## Si5GeN8 (space group Pm), O substituting for N (site 5 of 8), 1 in 16
PBE+D3 results
calculated largest eigenvalue gap in the neighborhood of the Fermi level: 3.412 eV
calculated ε(lowest unoccupied) − ε(highest occupied): 0.000 eV

## SnO2, sheet
HSE06@PBE results
calculated largest eigenvalue gap in the neighborhood of the Fermi level: 4.394 eV
calculated ε(lowest unoccupied) − ε(highest occupied): 4.394 eV

## Ta3VO10 (space group Pm, No. 6)
PBE0 results
calculated largest eigenvalue gap in the neighborhood of the Fermi level: 3.690 eV
calculated ε(lowest unoccupied) − ε(highest occupied): 3.690 eV

## PbSiO3 (space group Pm-3m)
DFT (PBE) results
calculated largest eigenvalue gap in the neighborhood of the Fermi level: 1.487 eV
calculated ε(lowest unoccupied) − ε(highest occupied): 1.487 eV